DFT results

crystalline NbC–a-HfO2 interface, with 4.5 O/nm² at the interface | r2SCAN with HSE06 band edges (remark: a learned potential made the glass; doubtful) | p-type Schottky barrier height: 4.012 eV
Pna21 LiB3O5(100) on R-3c RhF3(01-12) | r2SCAN+rVV10 with HSE06 band edges | VBO (LiB3O5 relative to RhF3): -1.90 eV | CBO (LiB3O5 relative to RhF3): 3.32 eV